Relaxed structures from a DFT study of Ga at the coincidence interface of Mo(110) with β-Si3N4(0001)

They can include metastable forms and reference structures, such as a clean host or a free molecule. Learned potentials proposed many of the starting structures, and made any amorphous part.

A periodic cell (GaMo89N64Si48), relaxed in r2SCAN with the first 43 atoms held:
202
Lattice="0 7.7175 0 -13.6428 0 0 -1.589 -1.1952 25.0863" pbc="T T T"
Mo -8.42 0.877 0.298
Mo -11.044 1.123 0.42
Mo -5.679 1.087 0.377
Mo -12.134 3.573 0.398
Mo -6.43 3.648 0.365
Mo -1.152 3.65 0.389
Mo -9.145 3.692 0.401
Mo -12.894 6.326 0.419
Mo -1.97 6.362 0.403
Mo -0.095 1.065 0.539
Mo -3.803 3.901 0.468
Mo -4.747 6.328 0.488
Mo -2.956 1.171 0.599
Mo -10.226 6.048 0.669
Mo -7.429 6.262 0.733
N -11.529 1.501 22.033
N -2.222 1.028 22.066
N -6.637 1.457 22.091
Si -14.833 2.458 22.116
N -9.056 4.964 22.099
N -4.761 5.199 22.065
N -13.46 5.405 22.12
Si -10.848 -0.092 22.189
Si -8.401 1.648 22.213
Si -4.013 3.615 22.18
N -2.261 3.849 22.215
Si -1.586 5.47 22.223
Si -7.99 6.339 22.232
N -9.079 0.025 22.329
N -4.514 -0.034 23.431
Si -12.052 2.371 23.426
N -13.751 2.521 23.428
Si -2.784 0.249 23.51
Si -5.623 1.343 23.496
Si -12.49 5.491 23.542
Si -5.175 6.053 23.508
N -11.491 -0.788 23.635
N -8.998 2.539 23.582
N -4.45 2.666 23.573
N -11.335 4.028 23.596
Si -9.538 4.213 23.588
N -6.906 6.341 23.62
N -2.11 6.243 23.74
Mo -10.15 2.354 2.585
Mo -7.41 2.398 2.608
Mo -0.167 4.974 2.605
Mo -11.979 7.513 2.646
Mo -6.501 -0.112 2.726
Mo -12.9 2.392 2.699
Mo -4.702 2.436 2.675
Mo -1.97 2.444 2.657
Mo -11.077 4.907 2.686
Mo -8.313 4.923 2.747
Mo -5.595 4.964 2.727
Mo -2.884 5.009 2.68
Mo -9.253 7.542 2.683
Mo -1.07 7.538 2.673
Mo -3.806 7.554 2.679
Mo -13.798 1.113 4.887
Mo -11.067 1.099 4.902
Mo -8.347 1.106 4.894
Mo -5.601 1.113 4.889
Mo -2.888 1.12 4.919
Mo -11.983 3.664 4.898
Mo -9.25 3.661 4.891
Mo -6.514 3.672 4.904
Mo -3.774 3.69 4.906
Mo -1.062 3.696 4.905
Mo -10.156 6.246 4.914
Mo -12.887 6.251 4.889
Mo -7.433 6.257 4.921
Mo -4.702 6.253 4.917
Mo -1.967 6.261 4.911
Mo -11.98 -0.178 7.126
Mo -9.246 -0.178 7.119
Mo -6.512 -0.177 7.134
Mo -3.772 -0.17 7.136
Mo -1.059 -0.163 7.136
Mo -12.886 2.405 7.132
Mo -10.152 2.388 7.109
Mo -7.422 2.387 7.091
Mo -4.708 2.42 7.148
Mo -1.965 2.402 7.128
Mo -11.076 4.966 7.121
Mo -5.587 4.992 7.114
Mo -2.87 4.994 7.143
Mo -13.791 4.965 7.151
Mo -8.321 4.959 7.153
Mo -5.614 1.03 9.314
Mo -11.067 1.124 9.333
Mo -8.299 1.155 9.326
Mo -9.271 3.678 9.338
Ga -6.51 3.702 9.311
Mo -12.874 6.252 9.339
Mo -2.895 1.079 9.362
Mo -13.82 1.172 9.37
Mo -11.932 3.669 9.388
Mo -3.733 3.703 9.36
Mo -1.072 3.704 9.386
Mo -10.148 6.241 9.369
Mo -4.741 6.214 9.417
Mo -7.427 6.265 9.373
Mo -1.984 6.278 9.41
Mo -4.761 2.469 11.321
Mo -9.166 -0.145 11.402
Mo -1.046 -0.169 11.548
Mo -12.018 -0.143 11.475
Mo -7.388 2.402 11.526
Mo -8.261 4.795 11.534
Mo -13.592 4.968 11.498
Mo -6.466 -0.07 11.649
Mo -10.188 2.339 11.598
Mo -12.882 2.373 11.58
Mo -2.848 5.007 11.649
Mo -10.942 5.065 11.635
Mo -3.788 -0.075 11.726
Mo -2.105 2.27 11.724
Mo -5.643 4.987 11.67
N -2.371 0.676 13.133
N -11.561 1.4 13.342
N -2.379 3.652 13.352
N -6.811 1.309 13.466
Si -4.123 3.524 13.486
N -9.192 4.979 13.484
N -4.678 5.207 13.496
Si -1.347 6.111 13.468
Si -10.905 -0.321 13.576
Si -8.541 1.58 13.589
Si -14.322 3.352 13.585
Si -8.036 6.311 13.553
N -9.18 -0.055 13.66
N -13.675 4.999 13.79
N -4.613 0.018 14.727
Si -2.853 0.253 14.804
Si -5.714 1.401 14.836
Si -12.057 2.214 14.846
N -11.379 3.841 14.84
Si -9.631 4.069 14.888
Si -5.269 6.102 14.863
N -13.799 2.459 14.968
N -8.927 2.474 15.013
N -4.632 2.778 14.961
Si -12.451 5.207 15.014
N -7.03 6.247 14.973
N -2.044 6.438 14.997
N -11.464 6.648 15.03
N -2.339 1.085 16.281
N -11.603 1.395 16.333
N -6.638 1.427 16.346
Si -1.238 2.455 16.327
Si -4.055 3.67 16.348
N -2.286 3.879 16.278
N -4.783 5.28 16.338
Si -10.869 -0.201 16.425
N -9.109 -0.011 16.399
Si -8.395 1.606 16.418
N -9.13 4.896 16.364
N -13.444 5.293 16.448
Si -1.562 5.487 16.377
Si -8.053 6.289 16.401
N -4.575 0.014 17.739
Si -2.817 0.212 17.745
Si -5.623 1.433 17.771
Si -12.121 2.266 17.759
N -13.892 2.407 17.775
N -8.872 2.472 17.848
N -4.558 2.843 17.798
N -11.399 3.877 17.794
Si -9.633 4.064 17.812
Si -5.29 6.118 17.782
N -7.057 6.278 17.835
N -2.058 6.335 17.818
Si -12.443 5.297 17.861
N -11.376 6.703 17.872
N -2.293 1.032 19.201
N -11.609 1.439 19.209
N -6.603 1.464 19.228
Si -1.234 2.445 19.218
Si -4.038 3.671 19.248
N -2.277 3.867 19.236
N -9.107 4.909 19.249
N -4.801 5.263 19.222
Si -10.846 -0.152 19.292
N -9.087 0.024 19.319
Si -8.367 1.634 19.291
N -13.439 5.345 19.288
Si -1.569 5.481 19.277
Si -8.042 6.317 19.291
Si -2.803 0.191 20.649
Si -12.104 2.321 20.623
N -13.87 2.448 20.639
N -11.361 -0.963 20.747
N -4.564 0.003 20.676
Si -5.609 1.428 20.663
N -8.864 2.484 20.729
N -4.524 2.813 20.689
N -11.385 3.932 20.713
Si -9.607 4.088 20.703
Si -12.43 5.352 20.708
Si -5.282 6.104 20.669
N -7.041 6.31 20.728
N -2.077 6.305 20.732

A periodic cell (GaMo89N64Si48), relaxed in r2SCAN with the first 43 atoms held:
202
Lattice="0 7.7175 0 -13.6428 0 0 -1.589 -1.1952 25.0863" pbc="T T T"
Mo -8.42 0.877 0.298
Mo -11.044 1.123 0.42
Mo -5.679 1.087 0.377
Mo -12.134 3.573 0.398
Mo -6.43 3.648 0.365
Mo -1.152 3.65 0.389
Mo -9.145 3.692 0.401
Mo -12.894 6.326 0.419
Mo -1.97 6.362 0.403
Mo -0.095 1.065 0.539
Mo -3.803 3.901 0.468
Mo -4.747 6.328 0.488
Mo -2.956 1.171 0.599
Mo -10.226 6.048 0.669
Mo -7.429 6.262 0.733
N -11.529 1.501 22.033
N -2.222 1.028 22.066
N -6.637 1.457 22.091
Si -14.833 2.458 22.116
N -9.056 4.964 22.099
N -4.761 5.199 22.065
N -13.46 5.405 22.12
Si -10.848 -0.092 22.189
Si -8.401 1.648 22.213
Si -4.013 3.615 22.18
N -2.261 3.849 22.215
Si -1.586 5.47 22.223
Si -7.99 6.339 22.232
N -9.079 0.025 22.329
N -4.514 -0.034 23.431
Si -12.052 2.371 23.426
N -13.751 2.521 23.428
Si -2.784 0.249 23.51
Si -5.623 1.343 23.496
Si -12.49 5.491 23.542
Si -5.175 6.053 23.508
N -11.491 -0.788 23.635
N -8.998 2.539 23.582
N -4.45 2.666 23.573
N -11.335 4.028 23.596
Si -9.538 4.213 23.588
N -6.906 6.341 23.62
N -2.11 6.243 23.74
Mo -10.16 2.353 2.575
Mo -7.413 2.396 2.61
Mo -0.174 4.973 2.604
Mo -11.987 7.513 2.646
Mo -6.502 -0.108 2.723
Mo -12.905 2.389 2.701
Mo -4.702 2.44 2.671
Mo -1.976 2.444 2.66
Mo -11.082 4.908 2.687
Mo -8.315 4.923 2.748
Mo -5.597 4.964 2.724
Mo -2.887 5.008 2.677
Mo -9.254 7.546 2.684
Mo -1.075 7.536 2.673
Mo -3.813 7.555 2.685
Mo -13.813 1.114 4.89
Mo -11.068 1.097 4.907
Mo -8.36 1.114 4.883
Mo -5.611 1.121 4.895
Mo -2.887 1.116 4.911
Mo -11.997 3.662 4.894
Mo -9.258 3.667 4.895
Mo -6.517 3.673 4.911
Mo -3.794 3.693 4.92
Mo -1.07 3.696 4.906
Mo -10.179 6.249 4.897
Mo -12.897 6.25 4.891
Mo -7.436 6.256 4.912
Mo -4.709 6.254 4.915
Mo -1.979 6.258 4.913
Mo -12.002 -0.173 7.117
Mo -9.24 -0.184 7.131
Mo -6.518 -0.16 7.111
Mo -3.793 -0.167 7.138
Mo -1.079 -0.172 7.138
Mo -12.904 2.397 7.131
Mo -10.171 2.391 7.107
Mo -7.424 2.404 7.108
Mo -4.695 2.407 7.127
Mo -1.989 2.409 7.142
Mo -11.087 4.957 7.113
Mo -8.359 4.959 7.086
Mo -13.813 4.969 7.152
Mo -5.619 4.988 7.169
Mo -2.884 4.98 7.153
Mo -5.651 1.028 9.312
Mo -11.075 1.138 9.328
Mo -8.345 1.138 9.319
Mo -9.233 3.705 9.315
Mo -6.522 3.674 9.304
Mo -10.204 6.234 9.34
Mo -12.889 6.258 9.331
Mo -2.908 1.091 9.375
Mo -13.84 1.158 9.368
Mo -11.963 3.656 9.381
Mo -3.8 3.684 9.404
Mo -1.085 3.705 9.393
Ga -7.431 6.24 9.368
Mo -4.691 6.233 9.434
Mo -2.017 6.268 9.424
Mo -9.16 -0.176 11.387
Mo -4.773 2.416 11.368
Mo -1.055 -0.18 11.542
Mo -12.015 -0.148 11.465
Mo -7.422 2.418 11.495
Mo -13.604 4.974 11.492
Mo -6.524 -0.065 11.633
Mo -10.201 2.332 11.594
Mo -12.898 2.353 11.583
Mo -8.359 4.851 11.554
Mo -10.988 5.028 11.59
Mo -5.743 5.142 11.639
Mo -2.086 2.279 11.73
Mo -2.891 5.002 11.674
Mo -3.802 -0.046 11.79
N -2.343 0.675 13.143
N -11.542 1.407 13.342
N -6.777 1.329 13.443
N -2.361 3.642 13.366
Si -4.111 3.499 13.489
N -9.132 4.958 13.52
N -4.674 5.163 13.474
Si -1.361 6.085 13.465
Si -10.89 -0.311 13.566
Si -8.523 1.576 13.578
Si -14.304 3.346 13.591
Si -8 6.309 13.565
N -9.158 -0.064 13.655
N -13.666 4.996 13.786
N -4.59 0.006 14.697
Si -2.831 0.249 14.808
Si -5.694 1.392 14.83
Si -12.039 2.216 14.849
N -11.363 3.843 14.841
Si -5.243 6.083 14.843
Si -9.612 4.058 14.902
N -13.78 2.455 14.974
N -8.915 2.459 15.011
N -4.609 2.76 14.974
Si -12.439 5.209 15.009
N -7.001 6.251 14.983
N -2.033 6.43 15
N -11.45 6.65 15.02
N -2.321 1.08 16.284
N -11.586 1.392 16.334
N -6.624 1.417 16.341
Si -1.222 2.451 16.33
N -2.27 3.874 16.284
N -4.765 5.273 16.332
Si -10.855 -0.206 16.421
N -9.095 -0.021 16.397
Si -8.382 1.595 16.415
Si -4.039 3.663 16.352
N -9.111 4.888 16.372
N -13.429 5.292 16.445
Si -1.548 5.482 16.379
Si -8.034 6.281 16.403
N -4.563 0.01 17.732
Si -2.805 0.207 17.745
Si -5.612 1.428 17.769
Si -12.109 2.262 17.76
N -13.88 2.403 17.779
N -8.861 2.464 17.846
N -4.548 2.839 17.802
N -11.387 3.872 17.795
Si -9.62 4.057 17.816
Si -5.277 6.113 17.776
N -7.043 6.272 17.838
N -2.046 6.331 17.819
Si -12.431 5.293 17.86
N -11.365 6.699 17.87
N -2.286 1.029 19.201
N -11.601 1.436 19.211
N -6.596 1.459 19.226
Si -1.226 2.443 19.218
N -2.27 3.864 19.238
N -4.792 5.261 19.221
Si -10.839 -0.155 19.291
N -9.079 0.019 19.318
Si -8.36 1.629 19.291
Si -4.031 3.668 19.25
N -9.098 4.904 19.251
N -13.431 5.342 19.286
Si -1.562 5.478 19.277
Si -8.033 6.312 19.292
Si -2.799 0.19 20.648
Si -12.101 2.319 20.623
N -13.866 2.447 20.641
N -11.358 -0.965 20.747
N -4.56 0.002 20.675
Si -5.606 1.426 20.663
N -8.861 2.481 20.727
N -4.521 2.812 20.691
N -11.381 3.93 20.714
Si -9.603 4.086 20.704
Si -12.427 5.35 20.709
Si -5.278 6.103 20.667
N -7.037 6.308 20.73
N -2.073 6.304 20.731

A periodic cell (GaMo89N64Si48), relaxed in r2SCAN with the first 43 atoms held:
202
Lattice="0 7.7175 0 -13.6428 0 0 -1.589 -1.1952 25.0863" pbc="T T T"
Mo -8.42 0.877 0.298
Mo -11.044 1.123 0.42
Mo -5.679 1.087 0.377
Mo -12.134 3.573 0.398
Mo -6.43 3.648 0.365
Mo -1.152 3.65 0.389
Mo -9.145 3.692 0.401
Mo -12.894 6.326 0.419
Mo -1.97 6.362 0.403
Mo -0.095 1.065 0.539
Mo -3.803 3.901 0.468
Mo -4.747 6.328 0.488
Mo -2.956 1.171 0.599
Mo -10.226 6.048 0.669
Mo -7.429 6.262 0.733
N -11.529 1.501 22.033
N -2.222 1.028 22.066
N -6.637 1.457 22.091
Si -14.833 2.458 22.116
N -9.056 4.964 22.099
N -4.761 5.199 22.065
N -13.46 5.405 22.12
Si -10.848 -0.092 22.189
Si -8.401 1.648 22.213
Si -4.013 3.615 22.18
N -2.261 3.849 22.215
Si -1.586 5.47 22.223
Si -7.99 6.339 22.232
N -9.079 0.025 22.329
N -4.514 -0.034 23.431
Si -12.052 2.371 23.426
N -13.751 2.521 23.428
Si -2.784 0.249 23.51
Si -5.623 1.343 23.496
Si -12.49 5.491 23.542
Si -5.175 6.053 23.508
N -11.491 -0.788 23.635
N -8.998 2.539 23.582
N -4.45 2.666 23.573
N -11.335 4.028 23.596
Si -9.538 4.213 23.588
N -6.906 6.341 23.62
N -2.11 6.243 23.74
Mo -10.149 2.367 2.576
Mo -7.404 2.413 2.601
Mo -13.806 4.985 2.6
Mo -11.976 7.525 2.641
Mo -6.496 -0.094 2.714
Mo -12.896 2.403 2.693
Mo -4.698 2.451 2.673
Mo -1.967 2.456 2.652
Mo -11.073 4.918 2.683
Mo -8.307 4.935 2.746
Mo -5.589 4.979 2.723
Mo -2.878 5.022 2.67
Mo -1.066 7.548 2.668
Mo -9.243 7.56 2.677
Mo -3.805 7.566 2.678
Mo -13.789 1.138 4.88
Mo -11.055 1.125 4.891
Mo -8.343 1.13 4.882
Mo -5.597 1.139 4.886
Mo -2.871 1.142 4.901
Mo -11.977 3.689 4.889
Mo -9.239 3.685 4.888
Mo -6.503 3.695 4.911
Mo -3.767 3.714 4.901
Mo -1.054 3.723 4.893
Mo -12.876 6.274 4.88
Mo -10.159 6.272 4.899
Mo -7.422 6.278 4.916
Mo -4.699 6.275 4.905
Mo -1.962 6.286 4.899
Mo -11.973 -0.139 7.117
Mo -9.23 -0.142 7.112
Mo -6.501 -0.143 7.138
Mo -3.761 -0.138 7.128
Mo -1.049 -0.133 7.113
Mo -12.873 2.446 7.108
Mo -10.142 2.428 7.105
Mo -7.404 2.438 7.115
Mo -4.674 2.442 7.114
Mo -1.95 2.449 7.115
Mo -13.779 5.015 7.13
Mo -11.053 4.996 7.115
Mo -8.332 5.003 7.117
Mo -5.572 5.008 7.138
Mo -2.867 5.025 7.14
Mo -5.606 1.086 9.31
Mo -2.892 1.13 9.321
Mo -13.788 1.205 9.336
Mo -11.05 1.177 9.314
Mo -8.306 1.162 9.323
Mo -9.228 3.712 9.34
Mo -6.508 3.739 9.298
Mo -1.019 3.792 9.343
Mo -12.848 6.308 9.317
Mo -11.941 3.736 9.385
Mo -3.757 3.738 9.376
Mo -10.141 6.275 9.354
Mo -7.403 6.266 9.35
Mo -4.704 6.291 9.414
Mo -1.956 6.329 9.397
Mo -4.745 2.407 11.328
Mo -9.165 -0.106 11.398
Ga -1.941 2.439 11.434
Mo -0.995 -0.09 11.486
Mo -12.003 -0.04 11.464
Mo -7.372 2.435 11.503
Mo -8.298 4.859 11.536
Mo -6.46 -0.09 11.633
Mo -10.154 2.401 11.591
Mo -12.847 2.472 11.552
Mo -13.631 5.124 11.553
Mo -10.954 5.113 11.624
Mo -2.915 5.053 11.643
Mo -3.7 -0.028 11.701
Mo -5.63 5.081 11.655
N -2.381 3.487 13.191
N -2.25 0.165 13.268
N -11.567 1.413 13.327
N -6.798 1.309 13.461
Si -14.316 3.372 13.518
Si -4.121 3.438 13.496
N -9.213 4.998 13.495
N -4.659 5.109 13.527
Si -1.595 6.137 13.51
Si -10.908 -0.304 13.573
Si -8.529 1.601 13.584
Si -8.047 6.324 13.567
N -9.181 -0.034 13.658
N -13.776 5.097 13.794
N -4.641 -0.042 14.755
Si -5.717 1.353 14.848
Si -12.085 2.228 14.825
N -11.422 3.864 14.823
Si -2.888 0.11 14.899
N -13.829 2.466 14.928
Si -9.665 4.08 14.89
Si -5.28 6.034 14.866
N -8.938 2.486 15.011
N -4.616 2.707 14.984
Si -12.513 5.234 15
N -7.044 6.222 14.979
N -11.495 6.663 15.016
N -2.177 6.27 15.12
N -2.323 1.004 16.301
N -11.618 1.403 16.315
Si -1.248 2.395 16.309
N -2.307 3.794 16.306
Si -10.889 -0.197 16.415
N -9.126 -0.014 16.393
N -6.652 1.401 16.353
Si -8.408 1.603 16.415
Si -4.073 3.617 16.364
N -9.157 4.896 16.369
N -4.821 5.217 16.353
Si -1.589 5.391 16.445
Si -8.07 6.281 16.404
N -13.465 5.273 16.464
N -4.582 -0.025 17.745
Si -2.82 0.161 17.771
Si -5.632 1.397 17.779
Si -12.13 2.259 17.752
N -13.9 2.377 17.764
N -8.878 2.467 17.849
N -4.567 2.801 17.819
N -11.407 3.869 17.799
Si -9.644 4.058 17.816
Si -5.307 6.081 17.784
N -7.072 6.265 17.837
Si -12.451 5.287 17.864
N -2.078 6.28 17.865
N -11.393 6.703 17.866
N -2.292 1.005 19.208
N -11.611 1.436 19.204
N -6.611 1.442 19.235
Si -1.236 2.421 19.213
N -4.815 5.236 19.229
Si -10.855 -0.156 19.287
N -9.096 0.018 19.317
Si -8.373 1.626 19.291
Si -4.044 3.646 19.256
N -2.281 3.84 19.254
N -9.116 4.904 19.252
N -13.441 5.329 19.298
Si -1.572 5.452 19.308
Si -8.051 6.311 19.293
Si -12.105 2.316 20.62
N -13.871 2.438 20.637
N -11.364 -0.966 20.747
N -4.567 -0.008 20.678
Si -2.806 0.181 20.657
Si -5.612 1.416 20.665
N -8.865 2.48 20.729
N -4.527 2.8 20.7
N -11.385 3.926 20.719
Si -9.609 4.084 20.706
Si -12.428 5.347 20.711
Si -5.288 6.094 20.667
N -7.045 6.305 20.727
N -2.083 6.296 20.747

A slab (GaMo90N64Si48), relaxed in r2SCAN with the first 43 atoms held:
203
Lattice="0 7.7175 0 -13.6428 0 0 0 0 36.51" pbc="T T F"
N -2.222 1.028 15.489
N -11.529 1.501 15.456
N -6.637 1.457 15.515
Si -1.19 2.458 15.539
N -9.056 4.964 15.523
N -4.761 5.199 15.489
N -13.46 5.405 15.544
Si -8.401 1.648 15.637
Si -4.013 3.615 15.604
N -2.261 3.849 15.639
Si -1.586 5.47 15.646
Si -10.848 7.625 15.613
Si -7.99 6.339 15.655
N -9.079 0.025 15.752
Si -12.052 2.371 16.849
Si -2.784 0.249 16.934
Si -5.623 1.343 16.92
N -0.108 2.521 16.851
Si -5.175 6.053 16.932
N -4.514 7.683 16.855
N -8.998 2.539 17.006
N -4.45 2.666 16.996
N -11.335 4.028 17.02
Si -9.538 4.213 17.011
Si -12.49 5.491 16.966
N -6.906 6.341 17.044
N -11.491 6.929 17.059
N -2.11 6.243 17.164
Mo -10.009 7.399 18.808
Mo -0.08 2.378 18.908
Mo -10.734 2.497 18.911
Mo -8.019 2.453 18.875
Mo -2.741 2.455 18.899
Mo -0.84 5.131 18.929
Mo -3.559 5.167 18.913
Mo -12.633 7.645 18.93
Mo -7.268 7.608 18.887
Mo -5.392 2.706 18.978
Mo -6.336 5.132 18.998
Mo -1.684 7.586 19.049
Mo -4.545 7.692 19.109
Mo -11.815 4.852 19.179
Mo -9.018 5.067 19.243
Ga -0.322 1.255 6.462
N -2.317 4.334 6.63
N -9.207 0.081 6.751
N -4.927 5.349 6.849
Si -11.054 7.498 6.843
N -1.704 7.693 6.822
N -12.026 1.213 6.93
N -6.68 1.48 6.906
Si -0.765 3.549 6.863
N -9.161 4.967 6.931
Si -3.944 4.107 7.106
N -0.012 5.144 7.086
Si -1.557 5.958 7.113
Si -8.266 1.467 7.163
Si -8.359 6.339 7.168
N -4.553 0.084 8.204
Si -5.603 1.507 8.197
N -4.415 2.879 8.249
N -11.41 3.843 8.248
Si -5.348 6.184 8.224
Si -2.794 0.087 8.312
Si -12.127 2.252 8.313
N -0.264 2.597 8.347
Si -9.645 4.088 8.272
N -8.978 2.445 8.369
Si -12.457 5.247 8.364
N -7.119 6.416 8.365
N -11.412 6.649 8.379
N -2.292 6.195 8.635
N -2.257 1.007 9.719
N -6.585 1.533 9.744
N -4.892 5.28 9.742
N -9.12 0.022 9.778
N -11.656 1.409 9.766
Si -8.364 1.64 9.821
Si -1.264 2.444 9.774
Si -4.069 3.712 9.78
N -2.303 3.834 9.822
N -9.122 4.885 9.793
N -13.44 5.314 9.847
Si -8.08 6.309 9.838
Si -10.892 7.536 9.793
Si -1.572 5.413 9.931
N -4.569 0.014 11.183
Si -2.807 0.187 11.194
Si -5.612 1.443 11.185
Si -12.126 2.278 11.2
N -0.249 2.42 11.208
N -4.549 2.846 11.214
N -11.397 3.883 11.226
Si -9.634 4.07 11.234
Si -5.308 6.125 11.196
N -8.872 2.476 11.257
Si -12.436 5.308 11.264
N -7.073 6.314 11.259
N -2.055 6.315 11.328
N -11.372 6.717 11.264
N -2.29 1.033 12.636
N -11.608 1.443 12.637
N -6.602 1.466 12.645
N -4.816 5.26 12.64
N -9.092 0.03 12.731
Si -8.364 1.636 12.704
Si -1.234 2.447 12.651
Si -4.036 3.674 12.671
N -2.274 3.865 12.703
N -9.105 4.911 12.676
N -13.426 5.344 12.711
Si -8.049 6.324 12.717
Si -10.849 7.569 12.698
Si -1.557 5.472 12.753
Si -12.101 2.322 14.05
N -4.566 0.001 14.106
Si -2.807 0.193 14.078
Si -5.611 1.428 14.081
N -0.222 2.449 14.069
N -8.861 2.482 14.148
N -4.527 2.813 14.113
N -11.379 3.931 14.145
Si -9.604 4.087 14.126
Si -12.421 5.352 14.13
Si -5.285 6.103 14.089
N -7.044 6.314 14.152
N -2.078 6.31 14.182
N -11.357 6.757 14.164
Mo -11.742 1.156 21.086
Mo -9.005 1.201 21.11
Mo -1.759 3.775 21.105
Mo -13.569 6.317 21.148
Mo -6.295 1.24 21.183
Mo -3.563 1.244 21.162
Mo -0.848 1.192 21.208
Mo -12.669 3.709 21.193
Mo -7.19 3.769 21.232
Mo -4.475 3.812 21.184
Mo -10.842 6.346 21.191
Mo -2.662 6.337 21.179
Mo -8.094 6.412 21.231
Mo -5.404 6.36 21.187
Mo -9.903 3.724 21.252
Mo -13.574 2.463 23.394
Mo -10.841 2.467 23.404
Mo -8.108 2.478 23.422
Mo -5.374 2.491 23.408
Mo -2.657 2.496 23.402
Mo -0.837 5.049 23.394
Mo -11.76 5.053 23.41
Mo -9.03 5.062 23.431
Mo -6.3 5.057 23.419
Mo -3.566 5.065 23.401
Mo -12.656 7.617 23.407
Mo -9.944 7.635 23.399
Mo -7.206 7.641 23.4
Mo -4.474 7.638 23.413
Mo -1.749 7.63 23.392
Mo -11.756 1.193 25.629
Mo -9.025 1.198 25.642
Mo -6.295 1.203 25.641
Mo -3.563 1.201 25.63
Mo -0.838 1.198 25.624
Mo -12.663 3.767 25.632
Mo -9.936 3.767 25.634
Mo -7.204 3.772 25.643
Mo -4.475 3.775 25.641
Mo -1.746 3.769 25.627
Mo -13.575 6.341 25.63
Mo -10.845 6.343 25.643
Mo -8.117 6.348 25.645
Mo -2.655 6.343 25.633
Mo -5.384 6.352 25.639
Mo -13.573 2.482 27.871
Mo -10.846 2.486 27.879
Mo -8.119 2.485 27.88
Mo -5.383 2.483 27.879
Mo -2.655 2.482 27.873
Mo -11.756 5.055 27.874
Mo -9.025 5.06 27.883
Mo -6.296 5.056 27.88
Mo -3.567 5.055 27.875
Mo -0.839 5.056 27.875
Mo -12.666 7.63 27.875
Mo -9.939 7.629 27.878
Mo -7.206 7.631 27.881
Mo -4.477 7.627 27.877
Mo -1.75 7.628 27.874
Mo -11.759 1.198 30.003
Mo -9.028 1.2 30.006
Mo -6.296 1.196 30.003
Mo -3.564 1.199 30.005
Mo -0.84 1.199 30.004
Mo -12.663 3.771 30.005
Mo -9.939 3.769 30.005
Mo -7.205 3.771 30.004
Mo -4.473 3.771 30.003
Mo -1.745 3.771 29.999
Mo -13.575 6.342 30.002
Mo -10.846 6.345 30.007
Mo -8.119 6.341 30.005
Mo -5.386 6.343 30.004
Mo -2.657 6.344 30.001
